Relaxed structures from a DFT study of Sc on Si's site at the Si core of the Frank partial of vacancy type in SiC (P63mc)

They can include metastable forms and reference structures, such as a clean host or a free molecule. Learned potentials proposed many of the starting structures, and made any amorphous part.

The defect in the perfect supercell (C384ScSi383, charge +1, net moment 1.6 μB), relaxed in r2SCAN:
768
Lattice="15.992 -20.1532 0 15.992 20.1532 0 0 0 12.3107" pbc="T T T"
C 15.993 -18.145 0.003
C 17.784 -15.723 -0.001
C 10.66 -13.227 0
C 15.992 -13.229 0
C 21.324 -13.227 -0.001
Si 14.215 -12.596 -0.001
Si 19.546 -12.595 -0.001
C 8.884 -10.703 0
C 14.215 -10.701 0
C 19.546 -10.701 0
Si 10.662 -10.078 0
Si 15.992 -10.078 0
Si 21.323 -10.078 0
C 10.662 -8.189 -0.001
C 15.992 -8.189 0
C 21.322 -8.19 0
Si 7.111 -7.561 0
Si 12.44 -7.559 0
Si 17.769 -7.559 0
Si 23.099 -7.559 0
C 7.112 -5.666 -0.001
C 12.44 -5.664 -0.001
C 17.769 -5.664 -0.001
C 23.098 -5.665 0
Si 10.664 -5.041 -0.001
Si 15.992 -5.04 -0.001
Si 21.321 -5.04 -0.001
Si 26.65 -5.04 -0.001
C 5.339 -3.155 0
C 10.665 -3.152 -0.001
C 15.992 -3.152 -0.001
C 21.32 -3.152 0
C 26.649 -3.151 0
Si 14.217 -2.521 -0.001
Si 19.544 -2.52 -0.001
Si 24.87 -2.52 -0.001
C 14.217 -0.626 -0.001
C 19.542 -0.626 0
C 24.864 -0.626 0
Si 10.667 -0.002 -0.001
Si 15.992 -0.002 0
Si 21.318 -0.001 0
C 10.665 1.887 -0.001
C 15.992 1.887 -0.001
C 21.32 1.887 -0.001
C 26.648 1.886 -0.001
Si 7.113 2.519 -0.001
Si 12.441 2.518 0
Si 17.769 2.518 0
Si 23.097 2.518 0
C 7.111 4.413 -0.001
C 12.44 4.412 -0.001
C 17.769 4.412 -0.001
C 23.098 4.412 -0.001
C 28.429 4.415 -0.001
Si 10.663 5.037 -0.001
Si 15.992 5.036 -0.001
Si 21.322 5.036 -0.001
Si 26.653 5.037 -0.001
C 10.662 6.925 0
C 15.992 6.925 0
C 21.322 6.925 0
Si 8.885 7.556 -0.001
Si 14.215 7.556 -0.001
Si 19.546 7.555 -0.001
Si 24.876 7.556 -0.001
C 19.546 9.45 0
C 8.884 9.45 0
C 14.215 9.45 0
Si 10.661 10.074 0
Si 15.992 10.073 0
Si 21.324 10.072 0
C 10.66 11.962 0
C 15.992 11.962 0
C 21.326 11.959 -0.001
Si 12.436 12.592 0
Si 17.767 12.594 0
C 12.435 14.485 0
C 17.768 14.494 0
Si 15.992 15.131 0.001
C 15.993 17.062 0.003
Si 14.154 17.627 0
Sc 16.013 20.015 0.046
Si 15.101 -17.618 1.529
Si 13.322 -15.11 1.54
Si 18.661 -15.11 1.537
C 13.323 -13.222 1.539
C 18.66 -13.223 1.541
Si 11.548 -12.594 1.538
Si 16.88 -12.596 1.537
C 11.549 -10.7 1.538
C 16.881 -10.701 1.538
C 22.211 -10.702 1.539
Si 7.997 -10.079 1.539
Si 13.327 -10.078 1.539
Si 18.657 -10.078 1.539
C 7.998 -8.191 1.538
C 13.327 -8.189 1.538
C 18.657 -8.19 1.538
C 23.987 -8.191 1.539
Si 9.775 -7.559 1.539
Si 15.104 -7.558 1.539
Si 20.434 -7.559 1.539
Si 25.763 -7.56 1.539
C 9.776 -5.665 1.538
C 15.104 -5.664 1.538
C 20.433 -5.664 1.538
C 25.762 -5.665 1.539
Si 8 -5.042 1.538
Si 13.328 -5.04 1.538
Si 18.657 -5.04 1.538
Si 23.985 -5.041 1.538
C 2.692 -3.175 1.543
C 8.002 -3.153 1.538
C 13.329 -3.152 1.538
C 18.656 -3.152 1.538
C 23.984 -3.152 1.539
Si 6.227 -2.522 1.538
Si 11.553 -2.521 1.538
Si 16.88 -2.52 1.538
Si 22.207 -2.52 1.538
Si 27.528 -2.52 1.544
C 6.229 -0.627 1.537
C 11.554 -0.626 1.538
C 16.88 -0.626 1.538
C 22.204 -0.626 1.539
Si 8.006 -0.001 1.537
Si 13.33 -0.002 1.538
Si 18.655 -0.002 1.539
Si 23.979 -0.001 1.54
Si 29.272 -0.001 1.542
C 2.673 1.891 1.54
C 8.001 1.887 1.538
C 13.329 1.887 1.538
C 18.656 1.887 1.538
C 23.983 1.887 1.539
C 29.311 1.889 1.54
Si 4.451 2.524 1.538
Si 9.778 2.519 1.538
Si 15.105 2.518 1.539
Si 20.433 2.518 1.539
Si 25.761 2.518 1.539
C 4.447 4.416 1.539
C 9.775 4.413 1.538
C 15.104 4.412 1.538
C 20.433 4.412 1.538
C 25.763 4.413 1.538
Si 7.999 5.037 1.538
Si 13.328 5.036 1.538
Si 18.657 5.036 1.538
Si 23.986 5.037 1.538
C 7.997 6.925 1.538
C 13.327 6.925 1.538
C 18.657 6.925 1.538
C 23.987 6.925 1.538
Si 6.22 7.557 1.538
Si 11.55 7.556 1.538
Si 16.881 7.555 1.538
Si 22.211 7.555 1.538
C 22.212 9.45 1.539
C 11.55 9.45 1.539
C 16.881 9.45 1.539
Si 7.996 10.074 1.539
Si 13.327 10.074 1.539
Si 18.658 10.073 1.539
C 13.326 11.963 1.539
C 18.658 11.963 1.538
Si 15.104 12.594 1.537
Si 20.439 12.588 1.539
C 15.103 14.493 1.537
C 20.443 14.481 1.538
Si 13.319 15.104 1.543
Si 18.668 15.095 1.54
C 15.095 -15.722 1.551
C 29.305 -3.169 1.552
C 27.498 -0.626 1.56
Si 2.736 0.014 1.563
Si 16.912 17.579 1.591
C 1.059 -0.73 1.831
C 15.989 -18.259 3.081
Si 17.77 -17.632 3.079
C 17.768 -15.739 3.076
Si 15.989 -15.109 3.079
C 10.66 -13.227 3.077
C 15.993 -13.222 3.08
C 21.324 -13.227 3.078
Si 14.215 -12.594 3.077
Si 19.547 -12.594 3.078
C 8.884 -10.702 3.078
C 14.215 -10.7 3.078
C 19.546 -10.701 3.078
Si 10.662 -10.078 3.078
Si 15.993 -10.078 3.078
Si 21.323 -10.078 3.078
C 10.662 -8.19 3.077
C 15.992 -8.189 3.077
C 21.322 -8.19 3.077
Si 7.111 -7.561 3.078
Si 12.44 -7.559 3.078
Si 17.769 -7.558 3.078
Si 23.098 -7.559 3.078
C 7.113 -5.667 3.078
C 12.44 -5.664 3.077
C 17.769 -5.664 3.077
C 23.097 -5.665 3.077
Si 5.337 -5.045 3.078
Si 10.664 -5.041 3.077
Si 15.992 -5.04 3.076
Si 21.321 -5.04 3.077
Si 26.648 -5.043 3.079
C 5.343 -3.157 3.08
C 10.666 -3.152 3.077
C 15.992 -3.152 3.077
C 21.32 -3.152 3.077
C 26.644 -3.155 3.082
Si 3.57 -2.528 3.085
Si 8.89 -2.521 3.077
Si 14.217 -2.52 3.076
Si 19.543 -2.52 3.077
Si 24.868 -2.521 3.079
C 3.599 -0.632 3.104
C 8.891 -0.626 3.076
C 14.217 -0.626 3.077
C 19.542 -0.626 3.077
C 24.858 -0.627 3.084
C 30.2 -0.63 3.076
Si 5.365 0.003 3.084
Si 10.668 -0.002 3.077
Si 15.992 -0.002 3.077
Si 21.318 -0.001 3.078
Si 26.629 0.001 3.089
Si 31.965 0.018 3.138
C 5.34 1.889 3.078
C 10.665 1.887 3.077
C 15.992 1.887 3.077
C 21.319 1.887 3.077
C 26.645 1.889 3.081
Si 7.116 2.521 3.078
Si 12.441 2.518 3.077
Si 17.768 2.518 3.077
Si 23.096 2.519 3.078
Si 28.424 2.521 3.077
C 7.111 4.414 3.078
C 12.44 4.412 3.077
C 17.769 4.412 3.077
C 23.098 4.413 3.077
C 28.425 4.415 3.079
Si 5.334 5.038 3.078
Si 10.663 5.037 3.076
Si 15.992 5.036 3.076
Si 21.321 5.037 3.077
Si 26.65 5.038 3.077
C 10.662 6.925 3.077
C 15.992 6.925 3.077
C 21.322 6.925 3.077
Si 8.885 7.556 3.077
Si 14.215 7.555 3.077
Si 19.545 7.556 3.077
Si 24.875 7.557 3.077
C 8.884 9.45 3.078
C 14.215 9.449 3.078
C 19.546 9.45 3.077
Si 10.661 10.073 3.078
Si 15.992 10.073 3.078
Si 21.324 10.072 3.078
C 10.659 11.961 3.078
C 15.991 11.962 3.077
C 21.325 11.961 3.078
Si 12.436 12.589 3.08
Si 17.77 12.589 3.079
C 12.433 14.482 3.081
C 17.77 14.483 3.079
Si 15.987 15.094 3.085
C 15.982 16.977 3.098
Si 14.207 17.624 3.08
Si 15.097 -17.625 4.619
C 15.101 -15.735 4.618
Si 13.323 -15.114 4.616
Si 18.657 -15.116 4.615
C 13.326 -13.226 4.616
C 18.658 -13.227 4.617
Si 11.549 -12.596 4.615
Si 16.881 -12.594 4.616
C 11.55 -10.701 4.616
C 16.881 -10.7 4.617
C 22.211 -10.703 4.617
Si 7.997 -10.079 4.617
Si 13.327 -10.078 4.617
Si 18.658 -10.077 4.617
C 7.998 -8.191 4.617
C 13.327 -8.189 4.616
C 18.657 -8.189 4.616
C 23.987 -8.191 4.616
Si 9.775 -7.559 4.617
Si 15.104 -7.558 4.616
Si 20.434 -7.559 4.617
Si 25.763 -7.561 4.617
C 9.776 -5.665 4.616
C 15.105 -5.664 4.616
C 20.433 -5.665 4.616
C 25.761 -5.667 4.617
Si 8.001 -5.042 4.616
Si 13.328 -5.04 4.615
Si 18.656 -5.04 4.615
Si 23.984 -5.041 4.616
C 2.668 -3.154 4.618
C 8.004 -3.153 4.617
C 13.329 -3.152 4.616
C 18.656 -3.152 4.616
C 23.982 -3.153 4.618
C 29.313 -3.155 4.619
Si 6.229 -2.523 4.618
Si 11.554 -2.521 4.615
Si 16.88 -2.52 4.615
Si 22.206 -2.521 4.616
Si 27.534 -2.522 4.617
C 0.897 -0.634 4.647
C 6.237 -0.628 4.622
C 11.555 -0.626 4.615
C 16.879 -0.626 4.616
C 22.202 -0.626 4.618
C 27.531 -0.627 4.618
Si 2.678 0 4.625
Si 8.011 -0.001 4.618
Si 13.33 -0.002 4.616
Si 18.654 -0.002 4.616
Si 23.976 -0.001 4.62
Si 29.305 0 4.619
C 2.668 1.886 4.616
C 8.002 1.887 4.616
C 13.329 1.887 4.616
C 18.655 1.887 4.616
C 23.982 1.888 4.617
C 29.313 1.888 4.616
Si 4.447 2.519 4.617
Si 9.778 2.519 4.617
Si 15.105 2.518 4.616
Si 20.432 2.519 4.616
Si 25.759 2.521 4.618
C 4.443 4.412 4.616
C 9.776 4.413 4.616
C 15.104 4.412 4.616
C 20.433 4.413 4.616
C 25.761 4.414 4.617
Si 7.999 5.037 4.616
Si 13.328 5.036 4.615
Si 18.657 5.037 4.615
Si 23.985 5.038 4.616
C 7.997 6.925 4.616
C 13.327 6.924 4.616
C 18.657 6.925 4.616
C 23.987 6.926 4.616
Si 6.22 7.557 4.616
Si 11.55 7.555 4.616
Si 16.88 7.555 4.616
Si 22.21 7.556 4.616
C 11.549 9.449 4.616
C 16.881 9.45 4.616
C 22.212 9.45 4.617
Si 7.996 10.074 4.617
Si 13.326 10.071 4.617
Si 18.658 10.072 4.617
C 13.325 11.958 4.617
C 18.659 11.961 4.617
Si 15.101 12.586 4.619
Si 20.436 12.592 4.617
C 15.098 14.479 4.621
C 20.437 14.487 4.616
Si 13.321 15.108 4.618
Si 18.659 15.108 4.617
Si 16.881 17.623 4.627
C 15.987 -18.262 6.154
Si 17.768 -17.635 6.157
C 17.768 -15.741 6.154
Si 15.991 -15.114 6.155
C 10.66 -13.227 6.155
C 15.993 -13.226 6.155
C 21.324 -13.228 6.155
Si 14.215 -12.596 6.155
Si 19.546 -12.597 6.155
C 8.885 -10.702 6.155
C 14.216 -10.701 6.155
C 19.546 -10.702 6.155
Si 10.662 -10.078 6.156
Si 15.993 -10.077 6.156
Si 21.323 -10.079 6.156
C 10.663 -8.19 6.155
C 15.992 -8.189 6.155
C 21.322 -8.19 6.155
Si 7.11 -7.56 6.155
Si 12.44 -7.559 6.155
Si 17.769 -7.558 6.155
Si 23.098 -7.56 6.156
C 7.11 -5.665 6.155
C 12.441 -5.664 6.155
C 17.769 -5.664 6.155
C 23.096 -5.666 6.155
Si 5.334 -5.042 6.155
Si 10.665 -5.041 6.154
Si 15.992 -5.04 6.154
Si 21.32 -5.041 6.154
Si 26.648 -5.042 6.155
C 5.336 -3.153 6.155
C 10.667 -3.153 6.155
C 15.992 -3.152 6.155
C 21.318 -3.153 6.155
C 26.647 -3.154 6.155
Si 3.56 -2.522 6.157
Si 8.892 -2.521 6.155
Si 14.217 -2.52 6.154
Si 19.542 -2.521 6.154
Si 24.87 -2.521 6.155
C 3.566 -0.628 6.156
C 8.897 -0.627 6.154
C 14.216 -0.626 6.155
C 19.54 -0.626 6.155
C 24.868 -0.626 6.155
C 30.199 -0.627 6.154
Si 5.343 -0.001 6.156
Si 10.671 -0.001 6.155
Si 15.992 -0.002 6.155
Si 21.315 -0.001 6.155
Si 26.645 -0.001 6.156
Si 31.97 0.008 6.16
C 5.336 1.886 6.154
C 10.666 1.887 6.154
C 15.992 1.887 6.155
C 21.318 1.887 6.155
C 26.647 1.888 6.155
Si 7.113 2.519 6.155
Si 12.442 2.519 6.155
Si 17.768 2.518 6.155
Si 23.094 2.52 6.155
Si 28.425 2.519 6.156
C 7.11 4.413 6.154
C 12.44 4.413 6.155
C 17.769 4.412 6.155
C 23.096 4.414 6.155
C 28.427 4.414 6.155
Si 5.332 5.037 6.154
Si 10.664 5.037 6.154
Si 15.992 5.036 6.154
Si 21.32 5.037 6.154
Si 26.65 5.038 6.154
C 10.662 6.924 6.155
C 15.992 6.925 6.155
C 21.322 6.925 6.155
Si 8.885 7.556 6.155
Si 14.215 7.555 6.155
Si 19.545 7.556 6.155
Si 24.876 7.557 6.155
C 8.884 9.45 6.155
C 14.215 9.448 6.155
C 19.546 9.45 6.155
Si 10.661 10.073 6.156
Si 15.992 10.071 6.156
Si 21.323 10.074 6.156
C 10.66 11.961 6.155
C 15.992 11.959 6.156
C 21.324 11.962 6.155
Si 12.436 12.591 6.156
Si 17.769 12.591 6.156
C 12.434 14.485 6.156
C 17.768 14.487 6.156
Si 15.989 15.106 6.157
C 15.988 16.994 6.157
Si 14.21 17.63 6.156
Si 15.1 -17.63 7.697
C 15.101 -15.737 7.692
Si 13.324 -15.115 7.693
Si 18.657 -15.116 7.694
C 13.326 -13.227 7.694
C 18.658 -13.227 7.693
Si 11.549 -12.596 7.694
Si 16.881 -12.594 7.693
C 11.55 -10.702 7.694
C 16.881 -10.7 7.693
C 22.211 -10.703 7.694
Si 7.997 -10.079 7.694
Si 13.327 -10.078 7.694
Si 18.658 -10.077 7.694
C 7.998 -8.191 7.693
C 13.327 -8.19 7.694
C 18.657 -8.189 7.694
C 23.987 -8.191 7.694
Si 9.775 -7.559 7.694
Si 15.104 -7.558 7.694
Si 20.434 -7.559 7.694
Si 25.763 -7.561 7.694
C 9.776 -5.665 7.693
C 15.105 -5.664 7.694
C 20.433 -5.665 7.694
C 25.761 -5.667 7.693
Si 8 -5.042 7.693
Si 13.329 -5.04 7.693
Si 18.656 -5.04 7.693
Si 23.984 -5.041 7.693
C 2.668 -3.152 7.694
C 8.003 -3.153 7.693
C 13.329 -3.152 7.694
C 18.656 -3.152 7.694
C 23.982 -3.153 7.692
C 29.313 -3.155 7.692
Si 6.229 -2.521 7.692
Si 11.554 -2.521 7.693
Si 16.88 -2.52 7.693
Si 22.206 -2.521 7.693
Si 27.535 -2.521 7.693
C 0.891 -0.628 7.661
C 6.239 -0.627 7.687
C 11.555 -0.626 7.694
C 16.879 -0.626 7.694
C 22.201 -0.626 7.692
C 27.532 -0.627 7.691
Si 2.673 -0.002 7.691
Si 8.01 -0.001 7.691
Si 13.33 -0.002 7.694
Si 18.655 -0.002 7.695
Si 23.976 -0.001 7.691
Si 29.309 -0.002 7.695
C 2.667 1.886 7.693
C 8.002 1.887 7.693
C 13.329 1.887 7.694
C 18.655 1.887 7.694
C 23.982 1.888 7.692
C 29.314 1.887 7.693
Si 4.445 2.518 7.694
Si 9.778 2.519 7.694
Si 15.105 2.518 7.694
Si 20.432 2.519 7.694
Si 25.759 2.521 7.693
C 4.443 4.412 7.693
C 9.776 4.413 7.693
C 15.105 4.412 7.694
C 20.433 4.413 7.694
C 25.761 4.414 7.693
Si 7.999 5.037 7.693
Si 13.328 5.036 7.693
Si 18.657 5.037 7.693
Si 23.985 5.038 7.693
C 7.997 6.925 7.693
C 13.327 6.924 7.694
C 18.657 6.925 7.694
C 23.987 6.926 7.694
Si 6.22 7.556 7.693
Si 11.55 7.555 7.693
Si 16.88 7.555 7.694
Si 22.21 7.556 7.693
C 11.549 9.449 7.694
C 16.881 9.45 7.695
C 22.212 9.45 7.694
Si 7.996 10.074 7.694
Si 13.326 10.071 7.694
Si 18.658 10.073 7.695
C 13.325 11.959 7.694
C 18.658 11.961 7.694
Si 15.101 12.588 7.694
Si 20.436 12.593 7.694
C 15.099 14.48 7.692
C 20.436 14.488 7.694
Si 13.322 15.109 7.693
Si 18.659 15.111 7.694
Si 16.88 17.631 7.689
C 15.99 -18.265 9.229
Si 17.768 -17.634 9.234
C 17.768 -15.739 9.233
Si 15.989 -15.111 9.231
C 10.66 -13.227 9.233
C 15.993 -13.223 9.231
C 21.324 -13.227 9.232
Si 14.215 -12.595 9.232
Si 19.546 -12.594 9.231
C 8.885 -10.702 9.233
C 14.215 -10.701 9.233
C 19.546 -10.701 9.232
Si 10.662 -10.078 9.233
Si 15.993 -10.078 9.233
Si 21.323 -10.078 9.233
C 10.662 -8.19 9.232
C 15.992 -8.189 9.232
C 21.322 -8.19 9.233
Si 7.11 -7.56 9.233
Si 12.44 -7.559 9.233
Si 17.769 -7.558 9.233
Si 23.098 -7.559 9.233
C 7.112 -5.666 9.232
C 12.44 -5.664 9.232
C 17.769 -5.664 9.233
C 23.097 -5.665 9.233
Si 5.336 -5.043 9.231
Si 10.664 -5.041 9.232
Si 15.992 -5.04 9.232
Si 21.321 -5.04 9.232
Si 26.649 -5.043 9.231
C 5.341 -3.155 9.23
C 10.666 -3.152 9.232
C 15.993 -3.152 9.233
C 21.32 -3.152 9.233
C 26.645 -3.155 9.229
Si 3.567 -2.52 9.228
Si 8.89 -2.521 9.232
Si 14.217 -2.52 9.232
Si 19.543 -2.52 9.232
Si 24.868 -2.521 9.23
C 3.596 -0.627 9.212
C 8.892 -0.626 9.232
C 14.217 -0.626 9.233
C 19.542 -0.626 9.232
C 24.857 -0.627 9.226
C 30.202 -0.63 9.231
Si 0.002 -0.001 9.204
Si 5.356 0.001 9.223
Si 10.667 -0.002 9.233
Si 15.992 -0.002 9.233
Si 21.318 -0.002 9.233
Si 26.629 0.001 9.222
C 5.339 1.888 9.23
C 10.665 1.887 9.232
C 15.992 1.887 9.233
C 21.319 1.887 9.232
C 26.645 1.889 9.229
Si 7.114 2.52 9.232
Si 12.441 2.518 9.233
Si 17.768 2.518 9.233
Si 23.096 2.519 9.233
Si 28.425 2.52 9.234
C 7.111 4.414 9.232
C 12.44 4.412 9.232
C 17.769 4.412 9.233
C 23.098 4.413 9.232
C 28.425 4.414 9.231
Si 5.333 5.037 9.231
Si 10.663 5.037 9.232
Si 15.992 5.036 9.232
Si 21.321 5.037 9.232
Si 26.65 5.037 9.231
C 10.662 6.925 9.233
C 15.992 6.925 9.233
C 21.322 6.925 9.233
Si 8.885 7.556 9.232
Si 14.215 7.556 9.233
Si 19.546 7.556 9.232
Si 24.876 7.556 9.232
C 8.884 9.45 9.233
C 14.215 9.45 9.233
C 19.546 9.45 9.233
Si 10.661 10.073 9.233
Si 15.992 10.074 9.234
Si 21.324 10.073 9.233
C 10.659 11.961 9.233
C 15.992 11.963 9.234
C 21.325 11.961 9.232
Si 12.436 12.59 9.232
Si 17.77 12.592 9.232
C 12.434 14.482 9.23
C 17.77 14.485 9.232
Si 15.989 15.103 9.227
C 15.985 16.982 9.221
Si 14.21 17.628 9.231
C 1.001 -0.697 10.573
C 27.498 -0.625 10.749
Si 2.693 -0.001 10.739
Si 16.91 17.624 10.723
Si 15.105 -17.626 10.78
C 15.095 -15.726 10.76
Si 13.324 -15.111 10.768
Si 18.661 -15.11 10.77
C 13.324 -13.223 10.771
C 18.66 -13.223 10.769
Si 11.548 -12.595 10.771
Si 16.88 -12.596 10.772
C 11.549 -10.701 10.772
C 16.881 -10.701 10.772
C 22.211 -10.702 10.771
Si 7.997 -10.079 10.772
Si 13.327 -10.078 10.772
Si 18.657 -10.078 10.772
C 7.998 -8.191 10.771
C 13.327 -8.19 10.771
C 18.657 -8.19 10.771
C 23.987 -8.19 10.772
Si 9.775 -7.559 10.771
Si 15.104 -7.559 10.772
Si 20.434 -7.559 10.772
Si 25.763 -7.56 10.772
C 9.776 -5.665 10.771
C 15.104 -5.664 10.771
C 20.433 -5.664 10.771
C 25.763 -5.665 10.771
Si 8 -5.042 10.77
Si 13.328 -5.04 10.771
Si 18.657 -5.04 10.771
Si 23.985 -5.04 10.771
C 2.685 -3.169 10.769
C 8.002 -3.153 10.771
C 13.329 -3.152 10.771
C 18.656 -3.152 10.771
C 23.984 -3.152 10.771
C 29.306 -3.17 10.759
Si 6.227 -2.522 10.769
Si 11.553 -2.521 10.771
Si 16.88 -2.52 10.771
Si 22.207 -2.52 10.771
Si 27.529 -2.518 10.765
C 6.229 -0.627 10.77
C 11.554 -0.626 10.771
C 16.88 -0.626 10.771
C 22.204 -0.626 10.771
Si 8.005 -0.001 10.771
Si 13.33 -0.002 10.772
Si 18.655 -0.002 10.772
Si 23.979 -0.002 10.77
Si 29.276 -0.004 10.762
C 2.671 1.888 10.769
C 8.001 1.887 10.771
C 13.329 1.887 10.771
C 18.656 1.887 10.771
C 23.983 1.887 10.771
C 29.311 1.887 10.769
Si 4.446 2.52 10.769
Si 9.777 2.519 10.771
Si 15.105 2.518 10.772
Si 20.433 2.518 10.772
Si 25.761 2.518 10.771
C 4.447 4.414 10.77
C 9.775 4.413 10.771
C 15.104 4.412 10.771
C 20.433 4.412 10.771
C 25.763 4.413 10.771
Si 7.998 5.037 10.77
Si 13.328 5.037 10.771
Si 18.657 5.036 10.771
Si 23.987 5.037 10.771
C 7.997 6.925 10.771
C 13.327 6.925 10.772
C 18.657 6.925 10.772
C 23.987 6.925 10.771
Si 6.22 7.557 10.771
Si 11.55 7.556 10.771
Si 16.881 7.556 10.771
Si 22.211 7.555 10.771
C 22.212 9.45 10.771
C 11.55 9.451 10.772
C 16.881 9.45 10.772
Si 7.996 10.074 10.772
Si 13.327 10.074 10.772
Si 18.658 10.074 10.773
C 13.327 11.964 10.772
C 18.658 11.963 10.772
Si 15.104 12.596 10.775
Si 20.438 12.59 10.772
C 15.104 14.496 10.775
C 20.441 14.482 10.771
Si 13.319 15.105 10.767
Si 18.666 15.104 10.769
Si 17.762 -17.62 12.307
Si 15.991 -15.124 12.309
Si 5.337 -5.044 12.309
Si 3.563 -2.53 12.307
Si 8.89 -2.521 12.309
C 29.977 -0.695 12.306
C 3.559 -0.631 12.308
C 8.892 -0.626 12.309
Si 5.343 -0.001 12.307
Si 26.64 -0.003 12.309
C 5.335 1.887 12.309
Si 28.427 2.519 12.309
Si 5.333 5.038 12.309
